Calculated properties

Formula	System	Method	Remark	Initial-state Ga 1s core-level shift (CLS) from the mean Ga binding energy in the defect-free film [eV]	Initial-state ΔBE(Ga 1s) vs. the same atom without the defect [eV]
am-Ga2O3	Ga atom (bonded to 5 O; 3.29 Å from the defect) at an O vacancy (charge 0; the missing O was bonded to 3 Ga; nearest metals Ga at 1.4 Å, Ga at 1.8 Å, Ga at 2.2 Å, Ga at 2.8 Å and Ga at 3.0 Å)	r2SCAN	not checked against measurements; a learned potential made the glass; with the core hole its sign may differ	0.05	0.09